Computed values

According to DFT-PBEsol, TaMn (space group Pm-3m) has an elastic constant C44 of 86.84 GPa, a Poisson's ratio (Hill average) of 0.305, a longitudinal speed of sound in a polycrystal of 5.432 km/s, a transverse speed of sound in a polycrystal of 2.878 km/s and an elastic Debye temperature of 398.7 K. According to DD-RSH-CAM, AlBaGaSe4 (space group Ama2) (uniaxially strained by +3% along [001], zero transverse strain) has a calculated band gap of 3.96 eV. At the DFT-PBEsol level, AsCo4P3S3Se (space group R3) shows an elastic constant C33 of 296.8 GPa, an elastic constant C44 of 143.5 GPa, a highest zone-centre vibration of the computed cell of 437.1 cm⁻¹, an energy of mixing from Co4P4SeS3 and Co4As4SeS3 in the R3 structure of 18.96 meV/atom, a Poisson's ratio (Hill average) of 0.197 and a longitudinal speed of sound in a polycrystal of 7.496 km/s. At the DFT-PBEsol level, LiTaTi2 (space group P4/mmm) shows a density of states within about 0.2 eV of the Fermi level of 1.234 states/eV per atom, a mean Fermi velocity of 2.452 10⁵ m/s, a Drude plasma energy (mean over directions) of 4.034 eV, a Drude plasma energy (in the basal plane) of 4.361 eV, a Drude plasma energy (along c) of 3.285 eV and a resistivity times mean free path, ρλ (mean over directions) of 9.783 10⁻¹⁶ Ω m². According to DFT-PBEsol, Hf2Pd (space group I4/mmm) has a density of 13.70 g/cm³, a mean distance to the nearest neighbour of 2.846 Å, a lattice constant a of 3.255 Å, a lattice constant c of 10.60 Å and a mean distance from the Hf site to its 14 nearest neighbours of 3.103 Å. As measured, Hf2Pd (I4/mmm) has a = 3.251, c = 11.061 Å (C11b). According to DFT-r2SCAN, tantalum carbide (space group P-62m) has a density of 13.22 g/cm³, a mean distance to the nearest neighbour of 2.162 Å, a lattice constant a of 5.291 Å, a lattice constant c of 2.999 Å and a mean distance from the C site to its 5 nearest neighbours of 2.187 Å. Experiment gives TaC (Fm-3m) a density of 14.48 g/cm³ (theoretical density). According to DFT-PBEsol, BCTi2 (space group P-3m1) has an elastic constant C33 of 359.8 GPa, an elastic constant C44 of 169.8 GPa, a Poisson's ratio (Hill average) of 0.233, a longitudinal speed of sound in a polycrystal of 9.404 km/s, a transverse speed of sound in a polycrystal of 5.549 km/s and an elastic Debye temperature of 834.2 K. At the DFT (LDA) level, Ta2AuAl (space group I4/mmm) shows a density of states within about 0.2 eV of the Fermi level of 0.624 states/eV per atom and a mean Fermi velocity of 4.388 10⁵ m/s. According to DFT-HSE06, Cu2S3Si (space group Imm2) (biaxial ε∥ = -2.25%, (010) plane) has a volume of 17.3 Å³ per atom. According to DFT-HSE06, BeCd4S5 (space group I-4m2) has a calculated band gap of 2.38 eV. At the DFT-PBEsol level, CdLiNaS3SeSn (space group P1) shows a static dielectric constant of 8.2. At the HISS level, AlMoV4 (space group P4/mmm) shows a density of states within about 0.2 eV of the Fermi level of 0.536 states/eV per atom, an elastic constant C11 of 329.9 GPa, an elastic constant C12 of 149.1 GPa, an elastic constant C13 of 136.7 GPa, an elastic constant C33 of 324.8 GPa and an elastic constant C44 of -36.32 GPa. At the DFT-HSE06 level, B2Fe3Mn (space group Fmm2) shows a calculated band gap of 0.00 eV. According to DFT-PBEsol, BiK2Na (space group P6_3/mmc) (biaxial ε∥ = -1%, (0001) plane) (remark: without LO-TO splitting) has a highest zone-center phonon of 152 cm⁻¹. According to DFT-PBEsol, Be2Zn2STe3 (space group Pmm2) has an electron effective mass of 0.31 electron masses. According to DFT (LDA), Cl6CsPbTl (space group P312) (remark: doubtful: it relaxed to a cell whose proportions differ from the given one's by over 8%) has an elastic constant C33 of 7.95 GPa, an elastic constant C44 of 6.76 GPa, a Poisson's ratio (Hill average) of 0.400, a longitudinal speed of sound in a polycrystal of 1.942 km/s, a transverse speed of sound in a polycrystal of 0.793 km/s and an elastic Debye temperature of 82.81 K.